First-principles data

## 2×1 dimer-reconstructed (100) face of Si0.5Ge0.5, with one Cl bonded to each dimer atom, once it has adsorbed 6.5 × 10¹⁴ O cm⁻², removal of one surface atom as SiCl(g), 1.23 nm² slab cell
r2SCAN+rVV10 results
remark: not checked against measurements; a rebuilt layer, which a real surface needn't reach; an upper bound; one random arrangement of the alloy
minimum removal energy over the sites sampled, any ligands coming from the surface: 5.14 eV

## gas-phase reaction LaCl3(py) → LaCl3 + pyridine, py: pyridine
a collision-limit estimate on r2SCAN-D4//PBE0-D3(BJ) results
remark: not checked against measurements
log10 of the upper-bound first-order rate constant (s⁻¹) in the high-pressure limit at 200 °C: 4.3
log10 of the upper-bound first-order rate constant (s⁻¹) in the high-pressure limit at 300 °C: 6.8
log10 of the upper-bound first-order rate constant (s⁻¹) in the high-pressure limit at 400 °C: 8.5

## short-circuited TiN(111)/Pca2_1-Hf0.5Zr0.5O2(001)/TiN(111) heterostructure with each electrode terminated by its Ti plane, 8 cation planes thick, ordered alloy, rock-salt TiN strained to fit the film, abrupt single-domain model, polarization counted from cubic fluorite, with 1/6 O added for each outermost cation at its top interface
LDA on r2SCAN+rVV10 geometries results
remark: not checked against measurements
energy per unit area for upward polarization relative to downward: 0.04 J/m²

## Ga-Zn-O in the amorphous phase (Ga:Zn at. ratio 1:1), O atom (bonded to 2 Ga and 1 Zn; 2.69 Å from the defect) at an O vacancy holding one H (charge -1; as H on metal; the missing O was bonded to 2 Ga and 2 Zn; nearest metals Ga at 1.5 Å, Ga at 1.6 Å, Zn at 1.9 Å, Zn at 2.4 Å and Zn at 2.9 Å)
r²SCAN results
remark: not checked against measurements; a learned potential made the glass; metals trap two of the electrons, and in HSE06 such forms are almost never as stable as charge +1; without the cell's charged background, about 0.2 eV higher per unit of positive charge; with the core hole its sign may differ
initial-state O 1s core-level binding energy shift relative to the O average in the defect-free film: -0.70 eV
ΔEB(O 1s, initial state) with respect to the same site in the defect-free cell: -0.30 eV